DFT results

When Lu3ScB8 (P6/mmm) is calculated with HISS, the density of electronic states g(E) within roughly 0.4 eV on either side of the Fermi level is 0.207 states/eV per atom, the VRH shear modulus G is 203.0 GPa, the VRH-averaged elastic modulus E is 451.3 GPa, the c11 is 492.9 GPa, the c12 is 50.88 GPa and the c13 is 64.07 GPa.
When Cu2ZrTe3 (C2/m) (at 8 GPa) is calculated with r²SCAN, the density of electronic states g(E) within roughly 0.4 eV on either side of the Fermi level is 0.127 states/eV per atom.
When LuWO4 (P2/c) ((010) in-plane biaxial strain of +2.4%) is calculated with LDA, the density of electronic states g(E) within roughly 0.4 eV on either side of the Fermi level is 0.500 states/eV per atom.
We ran HSE06 on Y6Zn4AlGa (C2/m) and found that its density of electronic states g(E) within roughly 0.4 eV on either side of the Fermi level is 0.568 states/eV per atom.
We ran LDA on Mg4CuZn (I422) and found that its density of electronic states g(E) within roughly 0.4 eV on either side of the Fermi level is 0.329 states/eV per atom.
When FeCo2Ir6 (P-31m) is calculated with PBEsol (remark: not the ground state), the density of electronic states g(E) within roughly 0.4 eV on either side of the Fermi level is 1.117 states/eV per atom, the spin polarization around the Fermi energy is -8.72 %, the VRH shear modulus G is 199.2 GPa, the VRH-averaged elastic modulus E is 495.6 GPa, the maximum zone-centre phonon frequency ω_max of the modelled cell is 284.4 cm^-1 and the maximum site-projected spin moment is 2.539 Bohr magnetons.
We ran WC on LaSc2In2Ga (I4/mmm) and found that its density of electronic states g(E) within roughly 0.4 eV on either side of the Fermi level is 0.721 states/eV per atom.
When Co3NiMn4 (Im-3m) is calculated with HSE06, the density of electronic states g(E) within roughly 0.4 eV on either side of the Fermi level is 0.666 states/eV per atom, the spin polarization around the Fermi energy is -67.96 %, the maximum site-projected spin moment is 3.789 Bohr magnetons and the E_mix (ref. NiMn and CoMn, both Pm-3m) is 7.180 meV/atom.
When Ni2CuAl3 (P2/m) is calculated with optB86b-vdW, the density of electronic states g(E) within roughly 0.4 eV on either side of the Fermi level is 0.302 states/eV per atom.
We ran HSE06 on Ir6Zn3Al2Ga (Immm) ([001], [010] shear strain component = +2.4%) and found that its density of electronic states g(E) within roughly 0.4 eV on either side of the Fermi level is 0.194 states/eV per atom, its strain-induced change in total energy is 3.350 meV/atom and its σ_shear is 3.291 GPa.
We ran HSEsol on Nb3Fe2Pd (P4/mmm) and found that its density of electronic states g(E) within roughly 0.4 eV on either side of the Fermi level is 0.628 states/eV per atom, its spin polarization around the Fermi energy is 21.92 % and its maximum site-projected spin moment is 2.776 Bohr magnetons.
We ran r²SCAN on Ti7NbC4 (R3m) and found that its density of electronic states g(E) within roughly 0.4 eV on either side of the Fermi level is 0.549 states/eV per atom.
We ran optB88-vdW on Y2ZrN3 (C2/m) and found that its density of electronic states g(E) within roughly 0.4 eV on either side of the Fermi level is 0.201 states/eV per atom.
When MnNi2Pt9 (P-3m1) is calculated with PBEsol, the density of electronic states g(E) within roughly 0.4 eV on either side of the Fermi level is 1.257 states/eV per atom, the spin polarization around the Fermi energy is -14.33 %, the VRH shear modulus G is 100.1 GPa, the VRH-averaged elastic modulus E is 266.4 GPa, the maximum zone-centre phonon frequency ω_max of the modelled cell is 219.4 cm^-1 and the maximum site-projected spin moment is 3.725 Bohr magnetons.
When In2Al4P3Bi3 (P3m1) is calculated with r²SCAN, the density of electronic states g(E) within roughly 0.4 eV on either side of the Fermi level is 0.122 states/eV per atom.
We ran PBEsol on In7As2Bi5 (R3m) and found that its density of electronic states g(E) within roughly 0.4 eV on either side of the Fermi level is 0.140 states/eV per atom.